Calculated properties

With WC, we obtain for CaPdAuZn (space group R3m) a volume per atom of 20.1 Å³/atom.

With PET-OMAD-S (machine-learned potential), we obtain for GeVCSn (space group Cc) (under 5 GPa pressure) a volume per atom of 14.4 Å³/atom.

Calculations on ScIn3O4Cl2Br2 (space group Fmm2) with LDA yield a volume per atom of 19.2 Å³/atom.

Calculations on SnSi3 (space group Imm2) with vdW-DF3-opt1 yield a volume per atom of 23.4 Å³/atom.

With r2SCAN, we obtain for BaMn2Sb2 (space group Fmmm) (remark: doubtful: it relaxed to a cell whose proportions differ from the given one's by over 8%) a volume per atom of 28.8 Å³/atom.

Calculations on InAl3P2As2 (space group Amm2) with PBEsol yield a volume per atom of 22.8 Å³/atom.

With SevenNet-0 (machine-learned potential), we obtain for LuTaN2O (space group Ima2) a volume per atom of 12.3 Å³/atom.

Calculations on LaTi2Ir2 (space group I4/mmm) with vdW-DF2 yield a volume per atom of 21.5 Å³/atom.